Simulation summary

Q: What does r²SCAN give for a Ge dangling bond back-bonded to three Si atoms near the SiO2/relaxed Si0.75Ge0.25(001) interface (d_int = 0.6 Å (in Si0.75Ge0.25, from interface #2)) (remark: one site in one model; one charge is only metastable; the same calculation in HSE06 failed its lab check on Si and SiC)?
A: The ε(+1/0) − E_VBM, Si0.75Ge0.25 is -0.43 eV.

Task: estimate the HSE06 result for a vacant O site near the boundary between HfO2/SiO2 and a Si0.75Ge0.25(001) layer constrained to the in-plane Si lattice constant (0.1 Å into the amorphous SiO2 from interface 1, the upper (001) face of Si0.75Ge0.25 against SiO2, at a site bonded to 2 Si) (remark: one site in one model; one charge is only metastable; this method missed its lab check).
Answer: ε(-1/-2) − E_VBM, Si0.75Ge0.25 1.21 eV, E_CBM(Si0.75Ge0.25) − ε(-1/-2) -0.29 eV, E(-1/-2) − E_V, with E_V of amorphous SiO2 5.42 eV, E_c − E(-1/-2), amorphous SiO2 2.05 eV, E(-1/-2) − E_V, with E_V of amorphous HfO2 4.66 eV and E_c − E(-1/-2), amorphous HfO2 0.89 eV

Q: What does r²SCAN give for a Si vacancy near the interface of pseudomorphic Si0.75Ge0.25 on Si(001) (4.8 Å into the Si0.75Ge0.25 from interface 1, at a site bonded to 4 Si) (remark: one site in one model; one charge is only metastable; the defect moves or rebonds away from this site; the same calculation in HSE06 missed its lab check)?
A: The ε(+2/+1) − E_VBM, Si0.75Ge0.25 is -0.25 eV.